First-principles data

crystal; symmetry; functional; result
HfTa4Mn5; P4/mmm; r2SCAN meta-GGA; "interband part of Im ε(ω) at a photon energy of 3 eV 29; interband part of Im ε(ω) at a photon energy of 5 eV 15"
Pd₂In₃; P3̄m1; r2SCAN meta-GGA; "interband part of Im ε(ω) at a photon energy of 0.5 eV 33; interband part of Im ε(ω) at a photon energy of 0.75 eV 17; interband part of Im ε(ω) at a photon energy of 1 eV 11; interband part of Im ε(ω) at a photon energy of 1.25 eV 17; interband part of Im ε(ω) at a photon energy of 1.5 eV 22; interband part of Im ε(ω) at a photon energy of 2 eV 21"
Ta₃MoFe₂; P4/mmm; r2SCAN meta-GGA; "interband part of Im ε(ω) at a photon energy of 0.5 eV 85; interband part of Im ε(ω) at a photon energy of 0.75 eV 56; interband part of Im ε(ω) at a photon energy of 1 eV 36; interband part of Im ε(ω) at a photon energy of 1.25 eV 32; interband part of Im ε(ω) at a photon energy of 1.5 eV 34; interband part of Im ε(ω) at a photon energy of 2 eV 33"
MgPd₂Pt₄; C2/m; r2SCAN meta-GGA; "interband part of Im ε(ω) at a photon energy of 3 eV 11; interband part of Im ε(ω) at a photon energy of 5 eV 4.7"
Sc₄Pd₃Au₂; C2/m; r2SCAN meta-GGA; "interband part of Im ε(ω) at a photon energy of 0.5 eV 95; interband part of Im ε(ω) at a photon energy of 0.75 eV 48; interband part of Im ε(ω) at a photon energy of 1 eV 25; interband part of Im ε(ω) at a photon energy of 1.25 eV 17; interband part of Im ε(ω) at a photon energy of 1.5 eV 15; interband part of Im ε(ω) at a photon energy of 2 eV 9.2"
CaYCu2Si2; P-3m1; r2SCAN meta-GGA; "interband part of Im ε(ω) at a photon energy of 0.5 eV 24; interband part of Im ε(ω) at a photon energy of 0.75 eV 38; interband part of Im ε(ω) at a photon energy of 1 eV 46; interband part of Im ε(ω) at a photon energy of 1.25 eV 30; interband part of Im ε(ω) at a photon energy of 1.5 eV 19; interband part of Im ε(ω) at a photon energy of 2 eV 12"
Hf3Al7; C2/m; r2SCAN meta-GGA; "interband part of Im ε(ω) at a photon energy of 0.5 eV 50; interband part of Im ε(ω) at a photon energy of 0.75 eV 41; interband part of Im ε(ω) at a photon energy of 1 eV 38; interband part of Im ε(ω) at a photon energy of 1.25 eV 32; interband part of Im ε(ω) at a photon energy of 1.5 eV 27; interband part of Im ε(ω) at a photon energy of 2 eV 25"
DyGa₃; R3̄m; r2SCAN meta-GGA; "interband part of Im ε(ω) at a photon energy of 3 eV 16; interband part of Im ε(ω) at a photon energy of 5 eV 7.8"
TiNb₂Sn; P4₂/mmc; r2SCAN meta-GGA; "interband part of Im ε(ω) at a photon energy of 3 eV 18; interband part of Im ε(ω) at a photon energy of 5 eV 8.5"
ThPdIn; P-62m; r2SCAN meta-GGA; "interband part of Im ε(ω) at a photon energy of 0.5 eV 33; interband part of Im ε(ω) at a photon energy of 0.75 eV 35; interband part of Im ε(ω) at a photon energy of 1 eV 40; interband part of Im ε(ω) at a photon energy of 1.25 eV 38; interband part of Im ε(ω) at a photon energy of 1.5 eV 30; interband part of Im ε(ω) at a photon energy of 2 eV 27"
Cu₃Au; P6₃/mmc; r2SCAN meta-GGA; "interband part of Im ε(ω) at a photon energy of 3 eV 7.7; interband part of Im ε(ω) at a photon energy of 5 eV 4.7"
ScNi₂B; P6₂22; r2SCAN meta-GGA; "interband part of Im ε(ω) at a photon energy of 0.5 eV 65; interband part of Im ε(ω) at a photon energy of 0.75 eV 57; interband part of Im ε(ω) at a photon energy of 1 eV 29; interband part of Im ε(ω) at a photon energy of 1.25 eV 26; interband part of Im ε(ω) at a photon energy of 1.5 eV 30; interband part of Im ε(ω) at a photon energy of 2 eV 20"
Sr₂Pd₃Ag; R3̄m; r2SCAN meta-GGA; "interband part of Im ε(ω) at a photon energy of 3 eV 10; interband part of Im ε(ω) at a photon energy of 5 eV 4.9"
SrAgIn; Pnma; r2SCAN meta-GGA; "interband part of Im ε(ω) at a photon energy of 3 eV 7.1; interband part of Im ε(ω) at a photon energy of 5 eV 3.0"
Ca₃RhPd; Fmmm; r2SCAN meta-GGA; "interband part of Im ε(ω) at a photon energy of 3 eV 8.2; interband part of Im ε(ω) at a photon energy of 5 eV 4.8"
SrMgAu2; Pnma; r2SCAN meta-GGA; "interband part of Im ε(ω) at a photon energy of 0.5 eV 88; interband part of Im ε(ω) at a photon energy of 0.75 eV 55; interband part of Im ε(ω) at a photon energy of 1 eV 34; interband part of Im ε(ω) at a photon energy of 1.25 eV 28; interband part of Im ε(ω) at a photon energy of 1.5 eV 21; interband part of Im ε(ω) at a photon energy of 2 eV 10"